Ca4IrO6 [R-3c], substitutional vanadium on the iridium site, 1 in 4 by GGA-PBEsol -> total magnetic moment per cell 2 Bohr magnetons, largest local magnetic moment (spin contribution) 0.394 Bohr magnetons
Cs2GeSe3 [C2/m], As_Se (site 1 of 3), 1 in 18 by GGA-PBEsol -> total magnetic moment per cell 1 Bohr magnetons, largest local magnetic moment (spin contribution) 0.363 Bohr magnetons